Calculated properties

Q: What does rev-vdW-DF2 with spin-orbit coupling give for AbC BaC-stacked SnSSe on ZrS2, with SnSSe ordered S-Sn-Se from the bottom (sites lettered from the bottom, anions in capitals, strained to a common lattice) (remark: not checked against measurements)?
A: The valence band maximum relative to the vacuum above (at Γ) is -5.866 eV, the share of the valence band maximum on layer 1 from the bottom is 0.00 %, the share of the valence band maximum on layer 2 from the bottom is 100 %, the conduction band minimum relative to the vacuum above (at M) is -5.290 eV, the share of the conduction band minimum on layer 1 from the bottom is 40 % and the share of the conduction band minimum on layer 2 from the bottom is 60 %.